compound, space group, functional, remark, magnetic moment [Bohr magnetons per atom]
PdOs2O6, Immm, r²SCAN, -, 0.00
Fe₂CoAl₅, "P4/mmm, no. 123", r²SCAN, the magnetic order is undecided, 0.08
LiCa3IrO6, R-3c, r²SCAN, -, 0.00
Ba2NiGe2P5, C2/m, r²SCAN, -, 0.00
Al₂B, "R-3m, no. 166", r²SCAN, -, 0.00
ZrMn₂Pd₃, "P-3m1, no. 164", r²SCAN, -, 0.48
Fe2WO6, R3m, r²SCAN, -, 0.00
Ca₂TaVO₆, "P2₁/c, no. 14", r²SCAN, -, 0.00
CuNbO₄, "Imma, no. 74", r²SCAN, -, 0.00
TiTa2AgZnSn2Ge, P4bm, r²SCAN, the magnetic order is undecided, 0.07
BeGa₂Te₂, "I4₁/amd, no. 141", r2SCAN+rVV10, -, 0.00
CoPdSb, "P4/nmm, no. 129", r²SCAN, -, 0.00
PmScSiO₅, "C2/c, no. 15", r²SCAN, 4f moments left out, 0.00
Mn₃Ga₂, "I4/mmm, no. 139", r²SCAN, -, 0.04
MnFe₂CoPt₄, "P4/mmm, no. 123", r²SCAN, the magnetic order is undecided, 0.66
Mn₂VO₅, "C2/c, no. 15", r2SCAN+U, -, 0.00
Cu4Mn3FeIn8O20, Pmm2, r2SCAN+U, -, 0.00
Pt2SiAs, P21/m, r²SCAN, -, 0.00
CoSc₂S₄, "Fd-3m, no. 227", r²SCAN, -, 0.00
Cs₇Pb₇O₉(BO₃), "R3, no. 146", r2SCAN+rVV10, -, 0.00
BaNi₂HfO₆, "Pmma, no. 51", r2SCAN+U, the magnetic order is undecided, 0.20
Li₂₁Mg₆Mn₅N₂₀, "P1, no. 1", r2SCANh, the magnetic order is undecided, 0.15
Be₄Ga₂Ge₃SiN₁₀, "C2, no. 5", r2SCANh, -, 0.00
Ta₄Fe₄Ru₄Al₃Sn, "P-43m, no. 215", r²SCAN, the magnetic order is undecided, 0.03